Simulation summary

DFT-r2SCAN gives Y2Ru2Al (space group P4/mbm) an average volume per atom of 20 A^3/atom.